Calculated properties

Ni5SbAs [P4/mmm]
functional: r²SCAN
compression modulus: 178 GPa